gold chromium oxide (AuCrO2) in R-3m / r2SCAN+U / field gradient Vzz (Au): -19.3 ×10²¹ V/m² / field gradient's asymmetry (Au): 0.00 / quadrupole coupling size (Au): 255 MHz / highest NQR line (Au): 128 MHz
Fr2CoCl6 in Fm-3m / r2SCAN+U+rVV10 / electrons per atom (filled shells, Co 3d): 7.2 / band centre from the valence band top (filled shells, Co 3d): -3.46 eV / electrons per atom (filled shells, Cl 3p): 5.5 / band centre from the valence band top (filled shells, Cl 3p): -1.37 eV